DFT results

Crystal, Symmetry, Method, Remark, Ratio of bulk modulus to shear modulus, Longitudinal wave speed cL [km s⁻¹], Shear sound velocity [km s⁻¹], Average acoustic velocity [km s⁻¹], Debye temperature (ΘD) [K], Minimal lattice thermal conductivity (k_min) [W m⁻¹ K⁻¹]
Ag5Au3S4, P1, r2SCAN, -, 5.55, 2.74, 1.04, 1.18, 128, 0.35
IrPtZn4Ge2, P-6m2, r2SCAN, "metallic, and in good metals electrons carry most of the heat", 3.21, 4.36, 2.05, 2.30, 274, 0.75
Ag5Ba2Zn3, "P-4m2, no. 115", r2SCAN, "metallic, and in good metals electrons carry most of the heat", 3.72, 3.14, 1.40, 1.58, 164, 0.40
CoFe4Ir5, "Pmmm, no. 47", r2SCAN, "metallic, and in good metals electrons carry most of the heat", 2.24, 5.08, 2.69, 3.00, 378, 1.0
Ba4PbS5, I4, r²SCAN+rVV10, -, 1.83, 4.03, 2.27, 2.52, 238, 0.48
Ba3Bi2MgO9, P-3m1, r2SCAN, -, 1.54, 5.38, 3.17, 3.52, 427, 1.1
In5MgSr6, "Immm, no. 71", r2SCAN, "metallic, and in good metals electrons carry most of the heat", 1.64, 3.36, 1.95, 2.17, 200, 0.39
FrO8P3, "P-3, no. 147", r2SCAN, -, 1.26, 4.98, 3.09, 3.41, 419, 1.1
AlMgPd6, "P4/mmm, no. 123", r2SCAN, "metallic, and in good metals electrons carry most of the heat", 4.12, 4.70, 2.01, 2.28, 276, 0.80
Ni9Se8, "Fm-3m, no. 225", r2SCAN, "metallic, and in good metals electrons carry most of the heat", 2.37, 4.58, 2.38, 2.67, 309, 0.79
BiZr, "P2_13, no. 198", r2SCAN, "metallic, and in good metals electrons carry most of the heat", 1.99, 4.00, 2.19, 2.44, 250, 0.55
Ba3Ag4Ge4, Immm, r2SCAN, "metallic, and in good metals electrons carry most of the heat", 2.05, 3.61, 1.96, 2.19, 220, 0.48
Ba2GaHO14P4, "P-1, no. 2", r2SCAN, -, 2.01, 5.15, 2.82, 3.14, 401, 1.1
Ca2PdSn2, "C2/m, no. 12", r2SCAN, "metallic, and in good metals electrons carry most of the heat", 1.99, 4.19, 2.30, 2.56, 258, 0.56
CuNiSnY, "F-43m, no. 216", r2SCAN, "metallic, and in good metals electrons carry most of the heat", 2.79, 4.53, 2.23, 2.50, 288, 0.75
Sc5Cu4Al, P4/mmm, r2SCAN, "metallic, and in good metals electrons carry most of the heat", 2.07, 5.62, 3.05, 3.40, 390, 0.97
TaMn2Ni9, P4/mmm, r2SCAN, "metallic, and in good metals electrons carry most of the heat", 1.98, 5.86, 3.22, 3.59, 474, 1.3
AuBaF6, "P-1, no. 2", r2SCAN, -, 1.81, 3.37, 1.90, 2.11, 257, 0.67
As4Ni7Ti3, "C2/m, no. 12", r2SCAN, "metallic, and in good metals electrons carry most of the heat", 2.47, 5.98, 3.07, 3.43, 436, 1.2
Ag2Ba4Pd, "C2/m, no. 12", r2SCAN, "metallic, and in good metals electrons carry most of the heat", 1.94, 2.47, 1.36, 1.52, 132, 0.25
ZrNb4Ir5, P4/mmm, r2SCAN, "metallic, and in good metals electrons carry most of the heat", 2.72, 5.14, 2.55, 2.86, 337, 0.89
As4Cd2Ge, "Pnma, no. 62", r2SCAN, -, 2.24, 3.73, 1.97, 2.20, 225, 0.50
NiPd2Pt, P4mm, r2SCAN, "metallic, and in good metals electrons carry most of the heat", 2.56, 4.78, 2.42, 2.72, 335, 0.92
strontium hexahydroxocuprate(II), "P2_1/c, no. 14", r2SCAN, -, 1.89, 5.24, 2.92, 3.25, 457, 1.4
vanadium monoselenide, "P6_3/mmc, no. 194", r2SCAN, -, 1.63, 5.10, 2.97, 3.29, 371, 0.88
La2Pd3PtSn2, "P3m1, no. 156", r2SCAN, "metallic, and in good metals electrons carry most of the heat", 2.69, 3.78, 1.88, 2.11, 224, 0.53
AgSn4, "P4/nbm, no. 125", r2SCAN, "metallic, and in good metals electrons carry most of the heat", 4.64, 2.96, 1.21, 1.37, 138, 0.34
Ba5Bi2O10, Cc, r2SCAN, -, 2.12, 3.77, 2.03, 2.26, 255, 0.62
BrCuTe2, "P2_1/c, no. 14", r²SCAN+rVV10, -, 1.88, 2.60, 1.45, 1.61, 157, 0.33
Sc8CTe3Se3, R-3m, r2SCAN, "metallic, and in good metals electrons carry most of the heat", 1.53, 5.06, 2.99, 3.31, 345, 0.75
C13H12O4, "P2_1, no. 4", r²SCAN+rVV10, -, 2.24, 3.72, 1.97, 2.20, 317, 1.0
FeZn2, I41/amd, r2SCAN, "metallic, and in good metals electrons carry most of the heat", 2.92, 4.76, 2.31, 2.59, 329, 0.94